Simulation summary

LC-ωPBE-D3(BJ)/SMD//B3LYP-D4 predicts that Si-Si bond cleavage in Si(SiH3)3-SiH3 (a cluster model of silicon) by OH⁻ in aqueous solution (extra explicit waters: 3, etchant: 1 M, mechanism: associative) (remark: this method missed its lab check) has a relative Gibbs energy of the pre-reactive complex (25 °C, separated reactants as zero) of 36.6 kJ/mol, a ΔG‡(TS1) vs. separated reactants (Si–O formation, 25 °C) of 62.2 kJ/mol, a ΔG for forming the first intermediate, an adduct, from the separate reactants at 25 °C of 59.4 kJ/mol, a Gibbs free energy of the second intermediate (bond cleaved, new group on the central atom) relative to the separated reactants at 25 °C of 60.0 kJ/mol, a G(TS3, H transfer) − G(isolated reactants) at 25 °C of 77.0 kJ/mol and a G(product complex) − G(separated reactants) at 25 °C of -37.8 kJ/mol.

ωB97M-V/C-PCM//B3LYP-D4 predicts that aqueous-phase hydrolytic cleavage of the Ge–H bond of GeH3-H with H3O⁺ as the acid (1 M etchant, +3 explicit H2O, direct reaction, no adduct formed) (remark: this method missed its lab check) has a relative Gibbs energy of the pre-reactive complex (25 °C, separated reactants as zero) of 45.6 kJ/mol, a Gibbs energy of the activated complex minus that of the isolated reactants at 25 °C (Ge–O formation and Ge–H rupture with 2-fold hydrogen transfer) of 147.5 kJ/mol and a G(product complex) − G(separated reactants) at 25 °C of 28.3 kJ/mol.

PBE0-D3(BJ)/SMD//B3LYP-D4 predicts that the aqueous cleavage of the In-O bond of In(OH)F(H2O)-OIn(OH)2(H2O) (a cluster model of In2O3) by H2O2 (keeping its O-O bond) (3 further explicit waters, etchant at 1 mol/L, a path on which the metal first binds the new group) (remark: this method missed its lab check; includes the metal's uptake of water; the metal may hold too few waters; forms with a further bridge, which can be much lower, were left out) has a relative Gibbs energy of the pre-reactive complex (25 °C, separated reactants as zero) of -49.6 kJ/mol, a ΔG‡(TS1) vs. separated reactants (In–O formation, 25 °C) of -30.3 kJ/mol, a Gibbs free energy of the intermediate (bond intact, new non-water ligand on the metal) relative to the separated reactants at 25 °C of -49.3 kJ/mol, a G(TS2) − G(separated reactants) for the In–O bond-breaking step at 25 °C of -13.6 kJ/mol and a G(product complex) − G(separated reactants) at 25 °C of -22.5 kJ/mol.

r²SCAN-D4/SMD//B3LYP-D4 gives the aqueous oxidation of the Si-Ge bond of Si(GeH3)(OH)F-GeH3 (a cluster model of SiGe) by H2O2 (3 further explicit waters, etchant at 1 mol/L, multistep oxidation) (remark: this method missed its lab check) a relative Gibbs energy of the pre-reactive complex (25 °C, separated reactants as zero) of 17.7 kJ/mol, a relative Gibbs energy of the intermediate adduct (25 °C, separated reactants taken as zero) of 37.7 kJ/mol, a Gibbs free energy change from the free reactants to the second transition state (Ge–O bond forms as the Si–Ge and O–O bonds break and hydrogen is transferred) at 25 °C of 31.4 kJ/mol and a G(product complex) − G(separated reactants) at 25 °C of -451.7 kJ/mol.

ωB97M-V/C-PCM//B3LYP-D4 predicts that the aqueous cleavage of the Ge-Ge bond of GeH-Ge at a corner of a ten-atom cage cut from germanium and capped with H, as on a (111) face (a cluster model of germanium) by HF (dissociative route in 1 M etchant with 3 extra explicit solvent waters) (remark: this method missed its lab check) has a relative Gibbs energy of the pre-reactive complex (25 °C, separated reactants as zero) of 44.4 kJ/mol, a Gibbs energy of the first transition state relative to the separated reactants (Ge-Ge breaks and H transfer, 25 °C) of 219.4 kJ/mol, a relative Gibbs free energy of the intermediate at 25 °C (bond broken and not replaced, separated reactants = 0) of 226.4 kJ/mol, a ΔG(separated reactants → transition state 2) for forming the Ge–F bond at 25 °C of 209.6 kJ/mol and a G(product complex) − G(separated reactants) at 25 °C of 70.0 kJ/mol.

LC-ωPBE-D3(BJ)/SMD//B3LYP-D4 gives the aqueous cleavage of the Ge-Ge bond of Ge(OH)2-Ge on an edge of a ten-atom cage cut from germanium and capped with H, as on a (100) face (a cluster model of germanium) by HF2⁻ (extra explicit waters: 3, etchant: 1 M, mechanism: associative) (remark: this method missed its lab check) a relative Gibbs energy of the pre-reactive complex (25 °C, separated reactants as zero) of 21.2 kJ/mol, a G_rel of the Ge–F bond-forming, H-transfer transition state TS1 (25 °C, zero at separated reactants) of 50.2 kJ/mol, a ΔG for forming the first intermediate, an adduct, from the separate reactants at 25 °C of 44.3 kJ/mol, a ΔG(separated reactants → TS2) at 25 °C (H transfer with Ge–Ge bond breaking) of 132.7 kJ/mol, a Gibbs free energy of the second intermediate (bond cleaved, new group on the central atom) relative to the separated reactants at 25 °C of 124.9 kJ/mol and a ΔG‡ of TS3 (step with 2 H transfers) with respect to the separated reactants at 25 °C of 132.5 kJ/mol.

ωB97M-V/SMD//B3LYP-D4 predicts that the breaking of the Sn-O bond in a cluster model of SnO2, Sn(OH)F2-OSn(OH)3, on reaction with HCl in the aqueous phase (3 extra explicit H2O, [preassociated etchant] = 1 M, via initial coordination of the entering group to the metal) (remark: this method missed its lab check; includes the metal's uptake of water; the metal may hold too few waters; forms with a further bridge, which can be much lower, were left out) has a relative Gibbs energy of the pre-reactive complex (25 °C, separated reactants as zero) of -124.0 kJ/mol, a ΔG‡(TS1) vs. separated reactants (Sn–Cl formation, 25 °C) of -102.3 kJ/mol, a Gibbs free energy of the intermediate (bond intact, new non-water ligand on the metal) relative to the separated reactants at 25 °C of -184.0 kJ/mol, a G(TS2) − G(separated reactants) for the Sn–O bond-breaking step at 25 °C of -127.0 kJ/mol and a G(product complex) − G(separated reactants) at 25 °C of -146.7 kJ/mol.

r²SCAN-D4/SMD//B3LYP-D4 gives Si-Si bond cleavage in Si(OH)3-SiF3 (a cluster model of silicon) by OH⁻ in aqueous solution (extra explicit waters: 3, etchant: 1 M, mechanism: associative) (remark: this method missed its lab check) a relative Gibbs energy of the pre-reactive complex (25 °C, separated reactants as zero) of -39.4 kJ/mol, a ΔG‡(TS1) relative to separated reactants (Si–O formation + 2 H transfers, 25 °C) of 16.9 kJ/mol, a ΔG for forming the first intermediate, an adduct, from the separate reactants at 25 °C of -27.0 kJ/mol, a ΔG(TS2, Si–Si cleavage) vs. separated reactants at 25 °C of -6.9 kJ/mol, a Gibbs free energy of the second intermediate (bond cleaved, new group on the central atom) relative to the separated reactants at 25 °C of -60.3 kJ/mol and a ΔG(isolated reactants → IM3) at 25 °C (bond broken and new group on the center in IM3) of -3.8 kJ/mol.

ωB97M-V/C-PCM//B3LYP-D4 predicts that the aqueous cleavage of the Sn-O bond of Sn(CH3)2(OH)-OSn(OH)2CH3 (a cluster model of a tin-oxo resist) by acid hydrolysis with H3O⁺ (3 extra explicit H2O, [etchant] = 1 M, hydrolysis pathway) (remark: this method missed its lab check; includes the metal's uptake of water; the metal may hold too few waters; forms with a further bridge, which can be much lower, were left out) has a relative Gibbs energy of the pre-reactive complex (25 °C, separated reactants as zero) of -42.3 kJ/mol and a G(product complex) − G(separated reactants) at 25 °C of -37.6 kJ/mol.

PBE0-D3(BJ)/SMD//B3LYP-D4 predicts that Si–H bond cleavage in Si(OH)3-H by NH2O⁻ in aqueous solution (extra explicit waters: 3, etchant: 1 M, mechanism: associative) (remark: this method missed its lab check) has a relative Gibbs energy of the pre-reactive complex (25 °C, separated reactants as zero) of -32.1 kJ/mol, a ΔG‡(TS1) vs. separated reactants (Si–O formation, 25 °C) of 11.6 kJ/mol, a ΔG for forming the first intermediate, an adduct, from the separate reactants at 25 °C of 3.0 kJ/mol, a G(TS2) − G(separated reactants) for the Si–H bond-breaking step at 25 °C of 37.8 kJ/mol, a Gibbs free energy of the second intermediate (bond cleaved, new group on the central atom) relative to the separated reactants at 25 °C of 8.1 kJ/mol and a G(product complex) − G(separated reactants) at 25 °C of -86.8 kJ/mol.

LC-ωPBE-D3(BJ)/SMD//B3LYP-D4 gives the oxidation of the Si–C bond in low-k OSG (modeled as a Si(OH)2F-CH3 cluster) by H2O2 in water (with 3 extra water molecules treated explicitly, 1 mol L⁻¹ etchant, oxidation via a multistep mechanism) (remark: this method missed its lab check) a relative Gibbs energy of the pre-reactive complex (25 °C, separated reactants as zero) of 23.3 kJ/mol, a relative Gibbs energy of the intermediate adduct (25 °C, separated reactants taken as zero) of 81.8 kJ/mol, a Gibbs energy of the second transition state relative to the separated reactants (C-O forms, Si-C breaks and O-O breaks, 25 °C) of 182.9 kJ/mol and a G(product complex) − G(separated reactants) at 25 °C of -312.4 kJ/mol.

ωB97M-V/SMD//B3LYP-D4 gives the aqueous cleavage of the Si-O bond of Si(CH=CH2)(CH3)2-OSiH3 (a cluster model of a silylated oxide or low-k film) by HF with H3O⁺ (3 additional explicit water molecules, 1 M preassociated etchant, direct pathway without adduct formation) (remark: this method missed its lab check) a relative Gibbs energy of the pre-reactive complex (25 °C, separated reactants as zero) of 27.1 kJ/mol, a free-energy barrier from the separated reactants at 25 °C for forming Si–F and breaking Si–O with 3 H transfers of 79.0 kJ/mol and a G(product complex) − G(separated reactants) at 25 °C of 10.4 kJ/mol.

ωB97M-V/SMD//B3LYP-D4 gives the Si-O bond-breaking step in wet etching of a silylated oxide or low-k film by aqueous HF2⁻ (cluster model SiH(CH3)2-OSiH3) (extra explicit waters: 3, etchant: 1 M, mechanism: associative) (remark: this method missed its lab check) a relative Gibbs energy of the pre-reactive complex (25 °C, separated reactants as zero) of 31.6 kJ/mol, a ΔG‡(TS1) vs. separated reactants (Si–F formation, 25 °C) of 77.6 kJ/mol, a relative Gibbs energy of the intermediate adduct (25 °C, separated reactants taken as zero) of 48.0 kJ/mol, a ΔG‡ of the second TS (Si–O scission with H transfer, 25 °C) measured from the separated reactants of 62.7 kJ/mol and a G(product complex) − G(separated reactants) at 25 °C of 28.6 kJ/mol.

LC-ωPBE-D3(BJ)/SMD//B3LYP-D4 gives the B(NH2)2–NHB(NH2)2 cluster model of boron nitride with its B–N bond cleaved by HF in aqueous solution (extra explicit waters: 3, etchant: 1 M, mechanism: associative) (remark: this method missed its lab check) a relative Gibbs energy of the pre-reactive complex (25 °C, separated reactants as zero) of 5.8 kJ/mol, a ΔG‡(TS1) vs. separated reactants (B–F formation, 25 °C) of 37.0 kJ/mol, a ΔG for forming the first intermediate, an adduct, from the separate reactants at 25 °C of -14.1 kJ/mol, a relative Gibbs energy of the adduct INT2 (25 °C, separated reactants as zero) of 23.2 kJ/mol, a ΔG(INT3, adduct) vs. separated reactants at 25 °C of 7.0 kJ/mol and a ΔG‡ of TS4 (B–N bond scission) measured from the separated reactants at 25 °C of 30.6 kJ/mol.

r²SCAN-D4/SMD//B3LYP-D4 gives the aqueous cleavage of the Si-Ge bond of Si(OH)-Ge at a corner of a ten-atom cage cut from silicon and capped with H, as on a (111) face, with Si elsewhere (a cluster model of SiGe) by HF (extra explicit waters: 3, etchant: 1 M, mechanism: associative) (remark: this method missed its lab check) a relative Gibbs energy of the pre-reactive complex (25 °C, separated reactants as zero) of 14.8 kJ/mol, a ΔG‡(TS1) relative to separated reactants (Si–F formation + 2 H transfers, 25 °C) of 52.1 kJ/mol, a ΔG for forming the first intermediate, an adduct, from the separate reactants at 25 °C of 46.5 kJ/mol, a Gibbs free energy of the second intermediate (bond cleaved, new group on the central atom) relative to the separated reactants at 25 °C of 55.0 kJ/mol and a G(product complex) − G(separated reactants) at 25 °C of -45.2 kJ/mol.

PBE0-D3(BJ)/SMD//B3LYP-D4 predicts that aqueous Si–H bond cleavage in SiH3-H by H2O with the assistance of NH3 (extra explicit waters: 3, etchant: 1 M, mechanism: associative) (remark: this method missed its lab check) has a relative Gibbs energy of the pre-reactive complex (25 °C, separated reactants as zero) of 24.8 kJ/mol, a G_rel of the Si–O bond-forming, H-transfer transition state TS1 (25 °C, zero at separated reactants) of 67.9 kJ/mol, a ΔG for forming the first intermediate, an adduct, from the separate reactants at 25 °C of 63.3 kJ/mol, a Gibbs free energy of the second intermediate (bond cleaved, new group on the central atom) relative to the separated reactants at 25 °C of 71.0 kJ/mol and a G(product complex) − G(separated reactants) at 25 °C of -33.5 kJ/mol.